First-principles data

| compound | system | theory | remark | result |
|---|---|---|---|---|
| the aqueous cleavage of the Ga-O bond of Ga(OH)2(H2O)-OIn(OH)2(H2O) (a cluster model of an oxide of In, Ga, Zn or Sn, such as IGZO or ITO) by HF2⁻ | 3 further explicit waters, etchant at 1 mol/L, an alternative to the lowest path found, a path on which the metal first binds the new group | r2SCAN-D4/SMD//B3LYP-D4 | this method missed its lab check; the metal has fewer neighbors than in many solids, so may react far more easily than its film; the metal may hold too few waters; ωB97M-V's barriers on metals are below measured ones; forms with a further bridge, which can be much lower, were left out | ΔG‡ at 25 °C (maximum rise in G from the reactants or any prior minimum) 39.6 kJ mol⁻¹ |
| SiH(NH$_2$)$_2$-H + H$_2$O$_2$ in water, oxidation at the Si-H bond (cluster model of hydrogen-rich nitride or polysilazane) | 3 further explicit waters, etchant at 1 mol/L, multistep oxidation | ωB97M-V/SMD//B3LYP-D4 | this method missed its lab check | ΔG‡ at 25 °C (maximum rise in G from the reactants or any prior minimum) 66.7 kJ mol⁻¹; log10 of the reaction rate per bond in 1/s from the Eyring equation at 25 °C with 1 M etchant 1.1; log k$_2$ (Eyring, per bond, k$_2$ in M⁻¹ s⁻¹, 25 °C, infinite dilution) 1.1 |
| acid-hydrolytic rupture of the Si–N linkage of Si(NH$_2$)$_3$-NH$_2$ (a molecular model of silicon nitride) by H$_3$O⁺ in aqueous media | 1 further explicit water, etchant at 1 mol/L, associative path | ωB97M-V/SMD//B3LYP-D4 | this method missed its lab check; with so few waters the barrier may be far off; ωB97M-V's Si-N barriers are far below those from measured etch rates | ΔG‡ at 25 °C (maximum rise in G from the reactants or any prior minimum) 32.7 kJ mol⁻¹; log10 of the reaction rate per bond in 1/s from the Eyring equation at 25 °C with 1 M etchant 7.1 |
| NH$_3$-promoted Si–N hydrolysis of the silicon nitride model cluster Si(NHSiH$_3$)(NH$_2$)$_2$-NH$_2$ in water | 3 further explicit waters, etchant at 1 mol/L, an alternative to the lowest path found, associative path | ωB97M-V/C-PCM//B3LYP-D4 | this method missed its lab check; ωB97M-V's Si-N barriers are far below those from measured etch rates | ΔG‡ at 25 °C (maximum rise in G from the reactants or any prior minimum) 78.6 kJ mol⁻¹ |
| Si-O hydrolysis step in acidic wet etching of SiO$_2$ (modeled by the SiF$_3$-OSi(OH)$_3$ cluster) with aqueous H$_3$O⁺ | no further explicit waters, etchant at 1 mol/L, associative path | LC-ωPBE-D3(BJ)/SMD//B3LYP-D4 | this method missed its lab check; with so few waters the barrier may be far off | ΔG‡ at 25 °C (maximum rise in G from the reactants or any prior minimum) 113.1 kJ mol⁻¹; log10 of the reaction rate per bond in 1/s from the Eyring equation at 25 °C with 1 M etchant -7.0 |
| aqueous oxidation of the Si-Sb bond of SiH2(OH)-SbH2 (a cluster model of antimony-doped silicon) by H2O2 with NH3 | 3 further explicit waters, etchant at 1 mol/L, its parts already together, an alternative to the lowest path found, multistep oxidation | r2SCAN-D4/SMD//B3LYP-D4 | this method missed its lab check | ΔG‡ at 25 °C (maximum rise in G from the reactants or any prior minimum) 42.1 kJ mol⁻¹ |
| Hf-O bond breaking by HF(aq) in HfO$_2$ modeled as a HfF$_3$-OHf(OH)$_3$ cluster | 3 further explicit waters, etchant at 1 mol/L, a path on which the metal first binds the new group | PBE0-D3(BJ)/SMD//B3LYP-D4 | this method missed its lab check; the metal has fewer neighbors than in many solids, so may react far more easily than its film; the metal may hold too few waters; ωB97M-V's barriers on metals are below measured ones; forms with a further bridge, which can be much lower, were left out | ΔG‡ at 25 °C (maximum rise in G from the reactants or any prior minimum) 58.2 kJ mol⁻¹; log10 of the reaction rate per bond in 1/s from the Eyring equation at 25 °C with 1 M etchant 2.6 |
| acid-assisted hydrolytic rupture of the Si–Br bond in Si(SiH$_3$)$_3$–Br (a cluster mimicking halogen-etched silicon) by the H$_3$O⁺ ion in aqueous media | 2 further explicit waters, etchant at 1 mol/L, associative path | PBE0-D3(BJ)/SMD//B3LYP-D4 | this method missed its lab check; rough, as its top isn't a saddle; probably too high, as the hydronium must stay beside the bond | ΔG‡ at 25 °C (maximum rise in G from the reactants or any prior minimum) 81.9 kJ mol⁻¹; log10 of the reaction rate per bond in 1/s from the Eyring equation at 25 °C with 1 M etchant -1.6 |